crystal  symmetry  theory  bulk modulus B [GPa]  experiment
Cs4Ag3AuO4  Fmm2  DFT (PBEsol)  25  -
zinc-blende AlP  F-43m  PET-OMat-S (machine-learned potential)  82  bulk modulus = 95 GPa
Co2Ni  P-3m1  SevenNet-0 (machine-learned potential)  174  -
Nb2WMo2  Fmm2  MACE-MPA-0 (machine-learned potential)  273  -